Computed values

At the r²SCAN+rVV10 shifted to the HSE06 gap level, monoclinic C16H14CdN6 (P2_1/c) shows a n at 589 nm along the indicatrix axis 22° from the crystallographic c axis of 1.78, an index of refraction along b at a wavelength of 589 nm of 1.89 and a refractive index at 589 nm in a direction 21° from the a axis of 1.93.
According to r²SCAN shifted to the HSE06 gap, orthorhombic AlGaCaS4 (Cmcm) has a refractive index along the a axis at 589 nm of 2.17, an index of refraction along b at a wavelength of 589 nm of 2.25 and a refractive index along the c axis at 589 nm of 2.24.
At the r²SCAN+rVV10 shifted to the HSE06 gap level, triclinic C22H30CuN4O14S2 (P-1) shows a refractive index at 589 nm in a direction 35° from the a axis of 1.58, a RI at 589 nm (vibration direction 14° from b) of 1.74 and a n at 589 nm along the indicatrix axis 53° from the crystallographic c axis of 1.75.
According to r²SCAN shifted to the HSE06 gap, trigonal RuMg2YbH8 (P-3m1) has a refractive index for 589 nm light polarised normal to the c axis of 2.64 and a refractive index along the c axis at 589 nm of 2.69.
At the r²SCAN+rVV10 shifted to the HSE06 gap level, monoclinic ZrHfSe6 (Pm) shows an index of refraction at 589 nm for light polarized perpendicular to the ab-plane of 3.12, an index of refraction along b at a wavelength of 589 nm of 3.99 and a refractive index along the a axis at 589 nm of 4.10.
At the r²SCAN shifted to the HSE06 gap level, Lu2O2(SO4) (C2/c) shows a refractive index at 589 nm normal to the bc plane of 1.86, a refractive index along the c axis at 589 nm of 1.91 and an index of refraction along b at a wavelength of 589 nm of 1.91.
At the r²SCAN+U shifted to the HSE06 gap level, triclinic WBaNa2F8 (P-1) shows a RI at 589 nm (vibration direction 44° from b) of 1.49, a n at 589 nm along the indicatrix axis 27° from the crystallographic c axis of 1.52 and a refractive index at 589 nm in a direction 34° from the a axis of 1.54.
According to r²SCAN+rVV10 shifted to the HSE06 gap, orthorhombic TiBa3As4 (Pnma) has a refractive index along the a axis at 589 nm of 3.92, an index of refraction along b at a wavelength of 589 nm of 3.78 and a refractive index along the c axis at 589 nm of 3.72.